Calculated properties

## pristine Ru(0001), surface Ru atom (bonded to 9 Ru, and to N of the adsorbate; 0.1 Å above the adsorbate-free surface's top heavy atom) beside intact adsorbed Zr(NEtMe)4, coverage 0.63 per nm²
r2SCAN ΔSCF on r2SCAN+rVV10 geometries results
remark: its lab check passed, but had no case like this
binding energy of the Ru 3d5/2 photoemission line (zero at the Fermi level, calibrated using one measured line): 279.76 eV
ΔE_B(Ru 3d5/2) relative to the substrate line: -0.24 eV
Ru 3d5/2 XPS shift due to initial-state effects, measured from the substrate's own peak: -0.23 eV
final-state (screening) contribution to the Ru 3d5/2 binding energy shift from the substrate line: -0.01 eV

## orthorhombic Hf0.5Zr0.5O2(100) on amorphous SiO2, Hf atom (bonded to 7 O at 1.99 to 2.61 Å and 1 F at 2.17 Å; bonded to the added F; 0.7 Å into the orthorhombic Hf0.5Zr0.5O2 from the interface) at an O vacancy with added F (charge +1; 0.7 Å into the orthorhombic Hf0.5Zr0.5O2 from the interface) in a stack
r2SCAN ΔSCF on HSE06 geometries results
remark: atoms' shifts narrowly missed their lab check; one small model of the interface; the alloy is an ordered stand-in; the frozen core made Hf's shifts 21% too large in test molecules
Hf 4f BE shift vs. the same atom without the defect: 0.74 eV

## gas-phase abstraction from SiH2I2 by SiCl3 to form SiH2I and SiCl3I
PBE0-D3(BJ)//ωB97X-D3(BJ) results
reaction enthalpy ΔH_r (298 K): 0.2 kJ mol⁻¹

## bixbyite La2O3, Mg replacing La, on the 8a site with 6 O neighbours at a mean 2.45 Å, with the pure elements as reservoirs
r2SCAN with HSE06 band edges results
remark: not checked against measurements
defect formation energy E^f for a mid-gap Fermi level: 4.36 eV
q minimizing the formation energy E_f(q) at E_F = E_g/2 above the VBM: -1 e

## wurtzite GaN, Ca replacing Ga neighboring Al replacing Ga, charge +1, spin 1, about C1 symmetry, nucleus: Ga with 4 N at 1.93 to 1.96 Å, 1.96 Å from the atom with the most spin
DFT-HSE06 results
remark: the isotropic part lacks core polarization
isotropic hyperfine parameter a(⁶⁹Ga): -50.8 MHz
dipolar hyperfine coupling T(⁶⁹Ga) (A∥ = A_iso + 2T): 0.93 MHz

## monoclinic Ga2O3, O monovacancy neighboring C replacing O, charge -1, spin 1/2, on the O site with 3 Ga at a mean 1.91 Å and the O site with 4 Ga at a mean 2.01 Å, about Cs symmetry, nucleus: O with 3 Ga at 1.89 to 1.93 Å, 7.4 Å from the atom with the most spin
DFT-HSE06 results
remark: this charge is never the stable one
principal component of A(¹⁷O) with the smallest absolute value: -2.89 MHz
¹⁷O A-tensor eigenvalue of intermediate magnitude: -2.92 MHz
¹⁷O principal hyperfine coupling constant (largest in magnitude): -4.74 MHz
core spin-polarisation contribution to A_iso(¹⁷O): 0.47 MHz

## zircon (ZrSiO4), Al replacing Si, net spin 1 μB at charge 0 and 0 μB at charge -1
DFT-HSE06 results
remark: the same atoms are lower as another defect; such values missed their lab check
effective phonon energy ħΩ in charge state 0, along the 0/-1 configuration coordinate: 35 meV
E_rel (q = -1, from the q = 0 geometry): 1.35 eV
S (q = -1, from the q = 0 geometry): 28
effective phonon energy ħΩ in charge state -1, along the 0/-1 configuration coordinate: 42 meV
emission FWHM at 0 K for electron capture in charge state 0: 0.63 eV

## CpMo(CO)2(allyl)(g) + BCl3(g) → CpMoCl(CO)2(g) + BCl2CH2CHCH2(g)
r2SCAN-D4//ωB97X-D3(BJ) results
remark: not checked against measurements
reaction enthalpy ΔH_r (298 K): 82.0 kJ mol⁻¹

## α-cristobalite SiO2(101) with 4.9 single silanols per nm², reaction O-Fe(C5H5)* + H2 → O-FeH* + CpH (co-reactant's ligand exchange; following O-H* + FeCp2 → O-Fe(C5H5)* + CpH; the grafted Fe is bonded to one O and one OH of the surface), 1.63 nm² cell
r2SCAN+rVV10 results
remark: this method missed its lab check on barriers
energy barrier measured from the adsorbed state: 1.08 eV
TS energy vs. separated reactants: 1.02 eV
reverse activation energy from the adsorbed products: 0.79 eV
energetic span of the reaction path, desorption included (largest rise from any state to a later one): 1.38 eV

## monoclinic HfO2, Nb replacing Hf neighboring Al replacing Hf, in its lowest form at each charge
DD-r2SCAN results
remark: not checked against measurements
ΔV_rel (q = -1, E_F = E_V): -4.3 Å^3
relaxation volume for q = -1, E_F at the CBM: -5.5 Å^3

## gaseous CoF(iPr-amd)⁺, quintet, cation of: (N,N'-diisopropylacetamidinato)fluorocobalt
ωB97M-V//ωB97X-D3(BJ) results
remark: the triplet is spin-contaminated, so the true gap may differ much; a ground state's spin is unsure
E_el(S = 1) − E_el(S = 2): 0.08 eV

## bcc Ta Σ3 (112)[1-10] symmetric tilt grain boundary containing O solute, one solute atom per 0.80 nm²
DFT-PBEsol results
remark: the same calculation in r2SCAN missed its lab check
min E_seg vs. interstitial solute in bulk Ta (E_seg < 0: segregation favored): -0.35 eV

## zinc-blende GaAs in F-43m, Ag on Ga's site, in its lowest form at each charge
DFT-HSE06 results
ΔV_rel (q = -2, E_F = E_V): 7.4 Å^3
relaxation volume for q = -2, E_F at the CBM: -30.1 Å^3
sensitivity of the defect formation energy to biaxial tensile strain in the (001) plane, charge state -2, electron chemical potential at the VBM: -38 meV/%
linear coefficient of E_f(ε) for uniaxial stress in the [110] direction, ε > 0 in tension, charge state -2, ε_F at the VBM: -19 meV/%

## gaseous BCl2(NC4H8)⁺, doublet, cation of: dichloro(pyrrolidino)borane
ωB97X-D3(BJ) results
zero-point vibrational energy (ZPVE): 3.428 eV

## IrSi in Pnma, free-standing 1.25 nm thick (101) film, 18 atomic layers, both faces Ir-terminated and cut 0.21 Å above the next Si layer, 300 K, current along [010], by projection on atomic spheres
DFT-r2SCAN results
remark: magnetic here, unlike the bulk, perhaps spuriously; functionals differ widely on its moments
fraction of the ballistic conductance carried by layer 1 from the top (Ir): 13.6 %
fraction of the ballistic conductance carried by layer 2 from the top (Si): 1.1 %
fraction of the ballistic conductance carried by layer 3 from the top (Si): 1.0 %
fraction of the ballistic conductance carried by layer 4 from the top (Si): 0.6 %
fraction of the ballistic conductance carried by layer 5 from the top (Si): 0.8 %
fraction of the ballistic conductance carried by layer 6 from the top (Ir): 16.5 %

## elementary step Al(CH3)2(ads) + ZrF4(ads) → Al(CH3)2F(ads) + ZrF3(ads) on Al-terminated D0_23 ZrAl3(110)
r2SCAN+rVV10//rev-vdW-DF2 results
remark: this method puts whole depositions too far uphill
reaction energy with each species adsorbed separately: 0.43 eV

## a 6-atom Mn cluster on Al(111), lowest form found, unreacted with the surface
r2SCAN+rVV10 results
remark: this method missed its lab check; a larger cell may hold a lower, longer shape; rests on an intact structure that is metastable against reacting with the surface
E_b = [n E_adatom/slab − E_cluster/slab − (n − 1) E_slab]/n: 0.57 eV
detachment energy of one atom to an isolated adatom: 0.75 eV
E_b/n relative to isolated gas-phase atoms (positive = bound): 2.71 eV
binding energy relative to separate adsorbed clusters of 4 and 2 atoms (positive if bound): 1.05 eV
binding energy relative to separate adsorbed clusters of 3 and 3 atoms (positive if bound): 0.89 eV

## substitutional Sn on an Ga site with added H near the amorphous HfO2/amorphous InGa3Zn2O8 interface, 1.2 Å into the amorphous InGa3Zn2O8 from interface 1
HISS results
remark: one site in one model; includes a wider rearrangement of the stack; not checked against measurements
passivation reaction energy at the midgap Fermi level of amorphous InGa3Zn2O8, chemical potential set by H2 molecules (negative if exothermic): -2.18 eV

## H-terminated Si(100)-(2×1) with one H per dimer atom, reaction Si-H* + Ti(C5Me5)(OMe)3 → Si-Ti(C5Me5)(OMe)2* + MeOH (ligand exchange on a hydrogen-ended surface), 1.18 nm² cell
transition-state theory on HSE06-D3(BJ)//r2SCAN+rVV10 results
remark: not checked against measurements; the products lie above the transition state; the saddle may be that of another motion
log10 of the first-order rate constant in s⁻¹ for barrier crossing from the adsorbed state at 100 °C: -2.6
log10 of the first-order rate constant in s⁻¹ for barrier crossing from the adsorbed state at 200 °C: 0.6
log10 of the first-order rate constant in s⁻¹ for barrier crossing from the adsorbed state at 300 °C: 2.7
log10 of the first-order rate constant in s⁻¹ for barrier crossing from the adsorbed state at 400 °C: 4.2

## SiO2 on Si0.75Ge0.25(001) pseudomorphic to Si, Si atom (bonded to 3 Si at 2.37 to 2.38 Å; 3.8 Å from the defect's centre; 1.7 Å into the Si0.75Ge0.25 from the interface) at a Si vacancy (charge 0; 2.0 Å into the Si0.75Ge0.25 from the interface) in a stack
PBEsol ΔSCF on HSE06 geometries results
remark: atoms' shifts narrowly missed their lab check; one small model of the interface; the alloy is an ordered stand-in; atoms move off their sites; the frozen core made Si's shifts 12% too large in test molecules
Si 2p core-level shift relative to the mean binding energy inside defect-free Si0.75Ge0.25: -0.59 eV
ΔE_init(Si 2p) relative to the mean binding energy inside defect-free Si0.75Ge0.25: -0.54 eV
ΔE_B(Si 2p), final-state component, referred to the average line inside the Si0.75Ge0.25 in the defect-free structure: -0.05 eV

## AlSb in F-43m, interstitial Au
r2SCAN+rVV10 results
remark: this charge state isn't settled
nearest-neighbor Au-Al distance (charge state 0): 2.61 Å

## reaction H2* → 2 H* on Al/Co-terminated CoAl(110) precovered with 7.7 CH3 per nm², 0.91 nm² cell
RPBE//rev-vdW-DF2 results
remark: it may split as it lands
activation energy from the adsorbed reactant: 1.46 eV

## reduction half-reaction [SnCl2(OH)2(H2O)2] + 2 H⁺ + 2 e⁻ ⇌ [SnCl2(H2O)] + 3 H2O in aqueous solution
ωB97M-V/SMD//B3LYP-D4 with no outer waters results
remark: this method missed its lab check; the method's mean absolute error on like measurements is 0.49 V
standard potential E° vs. SHE: 0.45 V

## gas-phase reaction of RuH2(PF3)3 with SiH2Cl2 giving the oxidative-addition product RuH2(SiH2Cl)Cl(PF3)3
ωB97X-D3(BJ) results
remark: an atom bridges the metal and another atom in the product
Δ_rS(298 K, 1 bar): -193.5 J/(mol K)
zero-point vibrational energy contribution to the heat of reaction: 7.7 kJ mol⁻¹

## 4H-SiC, O replacing C neighboring Ge replacing Si, in its lowest form at each charge
DD-r2SCAN results
remark: not checked against measurements
ΔV_rel (q = +2, E_F = E_V): 1.4 Å^3
relaxation volume for q = +2, E_F at the CBM: 2.4 Å^3
sensitivity of the defect formation energy to biaxial tensile strain in the (001) plane, charge state +2, electron chemical potential at the VBM: -92 meV/%
linear coefficient of E_f(ε) for uniaxial stress in the [100] direction, ε > 0 in tension, charge state +2, ε_F at the VBM: -37 meV/%

## α-AlF3 (01-12) surface with one additional AlF3 unit on it, reaction Al(en)* + 3 F* → AlF3(en)(g) (en = ethylenediamine) at the added Al atom (originally bonded to 5 F), 1.92 nm² cell
rev-vdW-DF2//r2SCAN+rVV10 results
remark: not checked against measurements
E_des of the etch product: 3.82 eV

## amorphous In-Ga-Zn oxide (In:Ga:Zn = 1:3:6), Zn atom (neighbours O at 1.86, 1.92, 1.98 and 1.99 Å; nearest metal Zn at 2.98 Å; 2.44 Å from the defect) at interstitial H (charge +1; as a hydroxyl; nearest metals Zn at 2.4 Å, Zn at 2.4 Å, Zn at 2.5 Å, Ga at 2.6 Å and Zn at 2.6 Å)
HSE06 on r2SCAN geometries results
remark: such values missed their lab check; a learned potential made the glass
zinc-67 quadrupolar coupling C_Q: -20.8 MHz
electric-field-gradient (EFG) asymmetry η: 0.45

## Sn-substituted perovskite BaZrO3 (2 Sn on Zr sites per 8 formula units), one quasi-random cell, stress-free, space group Cmcm, pseudocubic axes a ≤ b ≤ c, single domain at 0 K and fixed strain
DFT-PBEsol results
remark: the same calculation in r2SCAN+rVV10 missed its lab check; its symmetry isn't settled
directionally averaged static relative permittivity ε_r: 41.0
static dielectric constant ε_0 in the a direction: 39.3
static dielectric tensor component ε_bb: 39.3
zero-frequency relative permittivity for E ∥ c: 44.5

## reaction Al(C2H5)3* → Al(C2H5)2* + C2H5* on Al-terminated γ-TiAl(110) precovered with 8.8 CH3 per nm², 1.37 nm² cell
r2SCAN+rVV10//rev-vdW-DF2 results
remark: the same calculation in rev-vdW-DF2 missed its lab check on clean surfaces' barriers; the surface itself rearranges; the layer has a lower arrangement that the search missed; the search may have missed a lower arrangement of the layer; may include a further rebuilding of the surface; the layer is metastable; the slab's lower magnetic state isn't used
activation energy from the adsorbed reactant: 1.29 eV

## amorphous In-Ga-Zn oxide (In:Ga:Zn = 4:1:1), O atom (bonded to 3 In and 1 Ga; 3.18 Å from the defect) at interstitial H (charge -1; as H on metal; nearest metals Zn at 1.6 Å, In at 2.4 Å, Ga at 2.9 Å, In at 3.0 Å and In at 3.0 Å)
HSE06 on r2SCAN geometries results
remark: such values missed their lab check; a learned potential made the glass; usually not the lowest form at this charge
¹⁷O quadrupolar coupling constant C_Q: 2.40 MHz

## the aqueous cleavage of the Si-O bond of SiF3-OZr(OH)3 (a cluster model of a silicate of Zr) by water, 3 further explicit waters, in pure water, an alternative to the lowest path found, associative path
ωB97M-V/SMD//B3LYP-D4 results
remark: this method missed its lab check; the metal has fewer neighbors than in many solids, so may react far more easily than its film; the metal may hold too few waters; forms with a further bridge, which can be much lower, were left out
activation free energy at 25 °C (largest rise from the reactants or any earlier minimum): 51.8 kJ mol⁻¹

## ordered Mg0.75Cd0.25Te in P-43m, Pd replacing Mg, an ordered alloy
r2SCAN+rVV10 results
Q_Bader(Pd), q = -1: -0.08 e
Q_Bader(Pd), q = -2: -0.30 e